monoclinic S2 Sn1 Zn1 [Cm], sheet, 1L by MS-PBEl -> computed energy band gap 2.05 eV
orthorhombic Br1 Cs4 F2 H1 [Pmmm] by rMS-RPBEl -> computed energy band gap 4.15 eV
tetragonal Nb6 Rh1 W1(100) [I4/mmm], t_film = 11.4 Å by HSE06 hybrid DFT -> computed energy band gap 0.00 eV
monoclinic Cl2 Hg1 O2 Pb2(110) [C2/m], t_film = 7.3 Å by DFT (PBEsol) -> computed energy band gap 2.89 eV
rhombohedral Ag6 Cu1(10-11) [R-3], t_film = 14.2 Å by r2SCAN+SOC -> computed energy band gap 0.00 eV
orthorhombic Ag1 Ca4 Cu1 N2(110) [Amm2], t_film = 4.3 Å by HISS -> computed energy band gap 0.00 eV
hexagonal Ge3 Ir2 Ti3 [P-62m] by DFT-LDA -> computed energy band gap 0.00 eV
tetragonal Ba2 Mg1 Sr1(110) [P4/mmm], t_film = 15.3 Å by HSE06 hybrid DFT -> computed energy band gap 0.00 eV
orthorhombic Ge1 Hf1 O8 Si2(010) [Cmm2], t_film = 9.5 Å by HISS -> computed energy band gap 5.26 eV
tetragonal Al4 Ca1(100) [I4/mmm], t_film = 10.7 Å by HISS -> computed energy band gap 0.00 eV
AgMnSe2 [P-3m1] by r2SCAN meta-GGA -> computed energy band gap 0.00 eV
Ba1 Fe2 H6, (10-11) film, ca. 9 Å thick, in the ordered crystal's own setting, outermost H sites occupied by F by vdW-DF-cx -> computed energy band gap 0.00 eV